DFT results

According to PET-OMAD-S (machine-learned potential), Ruddlesden-Popper Sr2HfO4 [I4/mmm] (-1% uniaxial strain along [100]) has an elastic strain energy of 1.244 meV atom⁻¹ and a uniaxial stress σ (positive in tension) of -2.692 GPa.
When SnO2 (P42/mnm) is measured, the band gap is 3.5 eV (approximate). At the r2SCANh level, SnO₂ [P3₁21] shows a calculated energy gap of 3.1 eV.
According to DFT (PBEsol), NiRu [R-3m] has a cell volume per atom of 12 Å³ per atom.
At the rVV10 level, ω-Ta shows an average DOS within approximately ±0.2 eV of the Fermi level of 1.103 states/eV per atom and a Fermi velocity averaged over the Fermi surface of 4.450 10⁵ m/s.